Formula; Space group; Case; Theory; Remark; Result
tetragonal Pt3LaP(2 0 1); P4/nmm, No. 129; -; RPBE; -; "RPBE-calculated oxygen adsorption energy ΔE_O* 0.17 eV; adsorption energy of CO calculated with the RPBE functional -1.07 eV; difference in adsorption energy (O minus CO) calculated with the RPBE functional 1.24 eV"
TaW3; Fm-3m; (110) surface; RPBE; -; "RPBE-calculated oxygen adsorption energy ΔE_O* -1.70 eV; RPBE-calculated carbon adsorption energy ΔE_C* 0.85 eV; RPBE adsorption energy of C relative to that of O 2.55 eV"
cubic Co3Si(1 1 0); Fm-3m, No. 225; -; RPBE; -; "RPBE-calculated oxygen adsorption energy ΔE_O* 0.06 eV; RPBE-calculated nitrogen adsorption energy ΔE_N* -0.27 eV; RPBE adsorption energy of N relative to that of O -0.33 eV"
orthorhombic Co2Tb3Ge3(0 1 0); Cmcm, No. 63; -; RPBE; -; "RPBE-calculated oxygen adsorption energy ΔE_O* -1.39 eV; RPBE-calculated nitrogen adsorption energy ΔE_N* -0.41 eV; RPBE adsorption energy of N relative to that of O 0.99 eV"
hexagonal InHgNi6(10-10); P-6m2, No. 187; -; RPBE; relaxed again to a volume 8% larger than its try's; "RPBE-calculated oxygen adsorption energy ΔE_O* 0.56 eV; adsorption energy of CO calculated with the RPBE functional -1.52 eV; difference in adsorption energy (O minus CO) calculated with the RPBE functional 2.08 eV"
rhombohedral Al3C(10-14); R-3m, No. 166; -; RPBE; -; RPBE-calculated oxygen adsorption energy ΔE_O* -1.96 eV
tetragonal Mo2SiB2(0 0 1); I-4m2, No. 119; -; RPBE; -; RPBE-calculated oxygen adsorption energy ΔE_O* -0.35 eV
tetragonal Al5Ni29P5(0 0 1); P4mm, No. 99; -; RPBE; -; "RPBE-calculated oxygen adsorption energy ΔE_O* 0.19 eV; RPBE-calculated nitrogen adsorption energy ΔE_N* -0.58 eV; RPBE adsorption energy of N relative to that of O -0.77 eV"